First-principles data

Within hybrid DFT (HSE06), the PtAu$_{3}$(11$\bar{2}$0) surface [P$\bar{6}$m2, No. 187] (5.6 Å thick layer) is found to have a work function φ of 5.0 eV. the K$_{2}$PtSb$_{2}$(100) surface [Cmcm, No. 63] (10.3 Å thick layer) was studied in mBEEF, where its work function φ equals 3.3 eV. the BaAg$_{2}$VS$_{4}$(010) surface [I222, No. 23] (10.5 Å thick layer) was studied in DFT-PBEsol, where its work function φ equals 4.6 eV. A thin (100)-oriented layer of SrInP (thickness ≈ 7 Å, indices referred to the ordered cell, Ca substituted for the outermost Sr) was studied in WC, where its work function φ equals 3.9 eV. Within DFT (r2SCAN), a thin (100)-oriented layer of TaGa$_{2}$Al (film thickness ca. 11 Å, Miller indices {110} in the underlying tetragonal lattice, Sn substitution at the outermost Al positions) is found to have a work function φ of 4.6 eV. Within DFT-PBEsol, a thin (110)-oriented layer of NbAu$_{2}$Ag (t ≈ 8 Å, outermost Ag atoms replaced with Zn) is found to have a work function φ of 4.6 eV. the Hf$_{2}$V$_{2}$C$_{3}$(001) surface [C2/m, No. 12] (10.0 Å thick layer) was studied in DFT-PBEsol, where its work function φ equals 3.9 eV. Within r²SCAN+SOC, the Pt$_{5}$Au(110) surface [P4/mmm, No. 123] (7.9 Å thick layer) is found to have a work function φ of 5.6 eV. The (010) surface of Zr8CN2 [C2/m] (11.5 Å film) was studied in hybrid DFT (HSE06), where its work function φ equals 3.0 eV. Within rev-vdW-DF2, the MgTaN$_{2}$(101) surface [I4$_{1}$/amd, No. 141] (7.7 Å thick layer) (remark: doubtful) is found to have a work function φ of 2.9 eV. The (11-20) surface of BaLaPd2Ga2 [P-3m1] (6.8 Å film) was studied in DFT-PBEsol, where its work function φ equals 3.0 eV. Within DFT-PBEsol, the LaZrAs(100) surface [P4/nmm, No. 129] (10.4 Å thick layer) is found to have a work function φ of 3.2 eV. the PdPtSb$_{2}$(10$\bar{1}$0) surface [P$\bar{3}$m1, No. 164] (3.6 Å thick layer) was studied in DFT (r2SCAN), where its work function φ equals 5.2 eV. Within optB86b-vdW, a (110) film of ThIrBi (about 7 Å thick, with La for the outermost Th) is found to have a work function φ of 3.5 eV. the MnFe$_{3}$(0001) surface [P6$_{3}$/mmc, No. 194] (9.7 Å thick layer) was studied in TM, where its work function φ equals 4.6 eV. Within DFT (r2SCAN), the UFeSi(010) surface [Pnma, No. 62] (3.8 Å thick layer) is found to have a work function φ of 4.3 eV. The (010) surface of V3W2Mo3 [Immm] (4.4 Å film) was studied in hybrid DFT (HSE06), where its work function φ equals 4.6 eV. Within hybrid DFT (HSE06), the (101) surface of Nb4MoGe3 [I4/mcm] (4.5 Å film) is found to have a work function φ of 4.4 eV. the Rh$_{4}$Al(110) surface [I4/m, No. 87] (16.9 Å thick layer) was studied in hybrid DFT (HSE06), where its work function φ equals 4.6 eV. The (110) surface of RhCo4 [I4/mmm] (7.2 Å film) was studied in DFT-PBEsol, where its work function φ equals 4.8 eV. Within hybrid DFT (HSE06), a thin (11$\bar{2}$0)-oriented layer of Ti$_{6}$GaN (thickness ≈ 12 Å, indices referred to the ordered cell, Zr substituted for the outermost Ti) is found to have a work function φ of 3.5 eV. the TaNiSi(10$\bar{1}$0) surface [P$\bar{6}$2m, No. 189] (21.2 Å thick layer) was studied in HISS, where its work function φ equals 3.7 eV. Within DFT-PBEsol, the Zr2Pt2AlBi (110) surface [I-42d] (11.2 Å film) is found to have a work function φ of 4.0 eV. Within DFT-PBEsol, the La$_{2}$ScTe$_{2}$S$_{2}$(100) surface [I4/mmm, No. 139] (4.8 Å thick layer) is found to have a work function φ of 3.4 eV.